We ran r²SCAN on Y10Ga3Te3 in No. 189 and found that its average interband ε₂ between 800 and 2500 nm is 30. We ran HSE on CaMo2O4 in Cm and found that its highest Mo on-site moment magnitude within atom-centered spheres is 1.69 μ_B. When YMg2Pt in Cmcm is calculated with r²SCAN, the ρλ along the worst axis is 27.4 ×10⁻¹⁶ Ω m². We ran r2SCAN+rVV10 shifted to the HSE06 gap on PrYCl3 in C2/m and found that its refractive index n along [010] at λ = 589 nm is 2.00, its refractive index at 589 nm in a direction 17° from the a axis is 1.74 and its refractive index at 589 nm at 45° to the c axis is 2.86. We ran r2SCAN+rVV10 on In2Te3 in Cm and found that its hull distance is 39 meV per atom, its energy of cohesion is 2.94 eV/atom, its crystallographic density D_x is 6.14 g/cm3 and its E_form (SOC) is -0.377 eV/atom. In the lab, In2Te3 (F-43m) shows a cohesive energy of 2.72 eV per atom (heats of formation), a density of 5.8 g/cm³ and a formation enthalpy of -192 kJ/mol. When Pd2PtAg2Au2 in No. 12 is calculated with r²SCAN, the DOS at E_F is 0.44 per eV per atom. We ran r2SCAN+rVV10 on Pb2As2Po5 in No. 164 and found that its Re(ε) at 633 nm is -43 and its ε″(633 nm) is 27. We ran r²SCAN on TiCrB3 in No. 63 and found that its average QTAIM atomic volume of Ti is 8.0 Å3, its average QTAIM atomic volume of Cr is 9.3 Å3 and its average QTAIM atomic volume of B is 8.5 Å3. When Sc5Co4Ru in P4/mmm is calculated with r²SCAN, the principal component of the electric field gradient at the ruthenium site is 2.04 ×10²¹ V/m², the η of the EFG at Ru is 0.00, the magnitude of C_Q(Ru) is 22.7 MHz and the highest zero-field quadrupole resonance frequency of the Ru nuclei is 6.82 MHz. When PmPo in No. 225 is calculated with r2SCAN+rVV10, the ε_2^inter(3 eV) is 4.8 and the ε_2^inter(5 eV) is 10. When K3CoH6 in No. 62 is calculated with r²SCAN, the shortest Co–H distance is 1.53 Å and the shortest K–H distance is 2.49 Å. When Ba2Ag3ZnIn4 in No. 115 is calculated with r²SCAN, the magnitude of C_Q(Zn) is 1.96 MHz and the highest zero-field quadrupole resonance frequency of the Zn nuclei is 0.589 MHz. We ran r2SCAN+rVV10 shifted to the HSE06 gap on BiSbO3 in Pnnm and found that its static refractive index n(0) is 2.25, its electronic contribution to the dielectric constant is 5.04, its real part of the complex refractive index at 589 nm is 2.35, its double refraction at long wavelengths is 0.147, its Δn at 589 nm is 0.184 and its V_d is 16. We ran r²SCAN on La4Au3O4Cl in Amm2 and found that its hull distance is 30 meV per atom, its energy of cohesion is 5.87 eV/atom, its crystallographic density D_x is 8.35 g/cm3 and its E_form (SOC) is -2.632 eV/atom. We ran r²SCAN on AgS2 in No. 13 and found that its Drude plasma frequency is 1.17 eV, its RMS Fermi velocity is 2.75 ×10⁵ m/s, its ρ_0λ product is 106 ×10⁻¹⁶ Ω m², its minimum plasma frequency is 0.73 eV, its largest principal plasma frequency is 1.42 eV and its ρλ along the most favorable axis is 74.6 ×10⁻¹⁶ Ω m². When La2Ag4Zn3Ga in P-4m2 is calculated with r²SCAN, the width of the hyperbolic region is 0.00 eV and the average interband ε₂ between 800 and 2500 nm is 50. When Sr2Mg2Pt in No. 15 is calculated with r²SCAN, the V/N is 29.5 Å³ per atom. When Ti2AuZn in No. 47 is calculated with r²SCAN, the average QTAIM atomic volume of Ti is 11.6 Å3, the average QTAIM atomic volume of Au is 23.6 Å3 and the average QTAIM atomic volume of Zn is 17.7 Å3. When Hf2CoNi in No. 123 is calculated with r²SCAN, the Re(ε) at 633 nm is 1.3 and the ε″(633 nm) is 15. When C7H8ClN3O4 in No. 9 is calculated with r2SCAN+rVV10, the electron DOS effective mass is 5.7 m_0, the N_c at 300 K is 3.5e+20 per cm³, the energy separation between the two lowest conduction bands is 0.00 eV, the hole mass is 4.6 m_0, the hole density-of-states effective mass is 11 m_0 and the valence band effective density of states N_v at 300 K is 9e+20 per cm³. When TaOAt2 in No. 12 is calculated with r2SCAN+rVV10, the shortest Ta–O distance is 1.94 Å and the shortest Ta–At distance is 2.86 Å. When the 99Ru Mössbauer spectrum of BaMnRuO6 in No. 149 is calculated with r²SCAN, the ruthenium isomer shift referenced to metallic ruthenium is 0.28 mm/s, the Ru Mössbauer quadrupole coupling constant e²qQ is -0.72 mm/s, the principal component of the electric field gradient at the ruthenium site is -9.27 ×10²¹ V/m² and the η of the EFG at Ru is 0.22. When MnSi(BO3)2 in No. 148 is calculated with r2SCAN+U, the oxygen 2p occupation number per atom is 5.0 and the mean energy of the filled oxygen 2p states measured from the valence band edge is -4.18 eV. When AgReO2F4 in No. 113 is calculated with r2SCAN+rVV10, the E_f is -1.92 eV/atom. When Am2AtBr3 in No. 186 is calculated with r2SCAN+rVV10, the V/N is 37.2 Å³ per atom. We ran r2SCAN+rVV10 on La3AlTe6 in No. 36 and found that its shortest Al–Te distance is 2.62 Å and its shortest La–Te distance is 3.14 Å. When Sc2Rh4ZnIn in No. 123 is calculated with r²SCAN, the shear modulus is 74.8 GPa, the E-modulus is 195 GPa, the Poisson's ratio σ is 0.30, the crystallographic density D_x is 9.09 g/cm3, the bulk modulus under hydrostatic loading is 167 GPa and the elastic anisotropy index Aᵁ is 0.08. When NiRh3B2 in No. 72 is calculated with r²SCAN, the principal component of the electric field gradient at the nickel site is -2.51 ×10²¹ V/m², the η of the EFG at Ni is 0.52, the magnitude of C_Q(Ni) is 9.83 MHz, the highest zero-field quadrupole resonance frequency of the Ni nuclei is 5.13 MHz, the principal component of the electric field gradient at the boron site is 0.07 ×10²¹ V/m² and the η of the EFG at B is 0.67. We ran HSE on Ba4BiSbO8 in No. 65 and found that its calculated minimum direct energy gap is 3.23 eV, its calculated E_g^SOC is 2.47 eV and its calculated direct band gap with SOC is 3.02 eV. When NaPuAs2O7 in P1 is calculated with r2SCAN shifted to the HSE06 gap, the refractive index at 589 nm at 40° to the c axis is 1.75, the refractive index at 589 nm in a direction 46° from the a axis is 1.78 and the RI at 589 nm (vibration direction 31° from b) is 2.05. We ran r²SCAN on U2Ir2In in No. 127 and found that its abs(m_spin) on U (SOC) is 1.53 μ_B. When La4N2TeSe2 in No. 12 is calculated with r2SCAN+rVV10 shifted to the HSE06 gap, the static refractive index n(0) is 2.59, the electronic contribution to the dielectric constant is 6.69, the real part of the complex refractive index at 589 nm is 2.87, the double refraction at long wavelengths is 0.058, the Δn at 589 nm is 0.118 and the lowest photon energy with direct absorption coefficient α_dir ≥ 1 μm⁻¹ is 1.92 eV.